gaseous HfCpBr2 (name: dibromo(cyclopentadienyl)hafnium) was studied in B2GP-PLYP-D3(BJ)//ωB97X-D3(BJ) (remark: not checked against measurements), where its vertical ionization energy equals 6.70 eV, its adiabatic ionization energy equals 6.64 eV and its vertical electron affinity equals 0.74 eV. Within r2SCAN-D4//ωB97X-D3(BJ), gaseous Rh(NMe2)3 (name: tris(dimethylamido)rhodium) (remark: not checked against measurements) is found to have a vertical ionization energy of 6.42 eV, an adiabatic electron affinity of 0.41 eV and an anion vertical detachment energy of 1.28 eV. gaseous TaHF2 (name: difluorohydridotantalum) was studied in PBE0-D3(BJ)//ωB97X-D3(BJ) (remark: not checked against measurements; a ground state's spin is unsure), where its vertical ionization energy equals 8.52 eV, its adiabatic ionization energy equals 8.16 eV, its vertical electron affinity equals 0.73 eV and its adiabatic electron affinity equals 0.74 eV. Within r2SCAN-D4//ωB97X-D3(BJ), gaseous SnH2(PH3) (name: dihydrido(phosphine)tin) (remark: not checked against measurements) is found to have a vertical ionization energy of 7.93 eV, an adiabatic ionization energy of 7.43 eV, an adiabatic electron affinity (the anion is in loosely held pieces) of 0.73 eV and an anion vertical detachment energy (the anion is in loosely held pieces) of 1.48 eV. gaseous SbFCl2 (name: dichlorofluoroantimony) was studied in r2SCAN-D4//ωB97X-D3(BJ) (remark: not checked against measurements), where its vertical ionization energy equals 10.77 eV, its adiabatic ionization energy equals 10.57 eV, its vertical electron affinity equals 0.41 eV, its adiabatic electron affinity equals 1.77 eV and its anion vertical detachment energy equals 3.40 eV. gaseous ZnEt(OMe) (name: ethyl(methoxo)zinc) was studied in PBE0-D3(BJ)//ωB97X-D3(BJ) (remark: not checked against measurements), where its vertical ionization energy equals 9.25 eV and its adiabatic ionization energy equals 8.82 eV. Within PBE0-D3(BJ)//ωB97X-D3(BJ), gaseous ICl (name: iodine monochloride) (remark: not checked against measurements) is found to have a vertical ionization energy of 9.93 eV, an adiabatic ionization energy of 9.89 eV, a vertical electron affinity of 1.37 eV, an adiabatic electron affinity of 2.54 eV and an anion vertical detachment energy of 3.54 eV. Within ωB97M-V//ωB97X-D3(BJ), gaseous Hf(OiPr)2 (name: diisopropoxohafnium) (remark: not checked against measurements) is found to have a vertical ionization energy of 6.54 eV, an adiabatic ionization energy of 6.11 eV, an adiabatic electron affinity of 0.12 eV and an anion vertical detachment energy of 0.34 eV.